First-principles data

## gaseous Mo(dmae), name: (2-dimethylaminoethoxo)molybdenum
B2GP-PLYP-D3(BJ)//ωB97X-D3(BJ) results
remark: not checked against measurements; spin-contaminated
EA_vert: 0.12 eV

## gaseous NiI2, name: nickel diiodide
B2GP-PLYP-D3(BJ)//ωB97X-D3(BJ) results
remark: not checked against measurements; not a one-electron transition, so may not be a spectrum's first strong band; probably a little low, as the bonds to iodine come out too short
EA_vert: 3.84 eV
VDE (anion): 3.88 eV

## gaseous IrO2H, name: hydridodioxoiridium
ωB97M-V//ωB97X-D3(BJ) results
remark: not checked against measurements; unsure, as CCSD(T) disagrees
EA_vert: 1.62 eV
VDE (anion): 2.42 eV

## gaseous NiF(OH), name: fluoro(hydroxo)nickel
B2GP-PLYP-D3(BJ)//ωB97X-D3(BJ) results
remark: not checked against measurements; spin-contaminated
EA_vert: 1.65 eV
adiabatic electron affinity E_ea: 1.86 eV
VDE (anion): 2.03 eV

## gaseous RuI3, name: ruthenium triiodide
r²SCAN-D4//ωB97X-D3(BJ) results
remark: not checked against measurements; probably a little low, as the bonds to iodine come out too short
EA_vert: 2.81 eV
VDE (anion): 3.58 eV

## gaseous TaS, name: tantalum monosulfide
r²SCAN-D4//ωB97X-D3(BJ) results
remark: not checked against measurements; includes a large, rough spin-orbit shift; a ground state's spin is unsure
EA_vert: 1.28 eV
adiabatic electron affinity E_ea: 1.37 eV

## gaseous CCl2Br2, name: dibromodichloromethane
ωB97M-V//ωB97X-D3(BJ) results
remark: not checked against measurements
EA_vert: 0.21 eV
adiabatic electron affinity E_ea: 1.43 eV
VDE (anion): 2.93 eV

## gaseous Mo(CO)3(CNMe), name: tricarbonyl(methyl isocyanide)molybdenum
ωB97M-V//ωB97X-D3(BJ) results
remark: not checked against measurements
EA_vert: 0.74 eV
adiabatic electron affinity E_ea: 1.05 eV
VDE (anion): 1.71 eV

## gaseous Re(O)Me, name: methyloxorhenium
ωB97M-V//ωB97X-D3(BJ) results
remark: not checked against measurements
EA_vert: 1.08 eV

## gaseous AlCl3, name: aluminium trichloride
CCSD(T)//ωB97X-D3(BJ) results
remark: not checked against measurements
EA_vert: 0.12 eV
adiabatic electron affinity E_ea: 1.33 eV
VDE (anion): 2.59 eV

## gaseous RhOCl2, name: dichlorooxorhodium
CCSD(T)//ωB97X-D3(BJ) results
remark: not checked against measurements; spin-contaminated
EA_vert: 2.85 eV

## gaseous LaI3, name: lanthanum triiodide
CCSD(T)//ωB97X-D3(BJ) results
remark: not checked against measurements; probably a little low, as the bonds to iodine come out too short
EA_vert: 1.70 eV
VDE (anion): 1.87 eV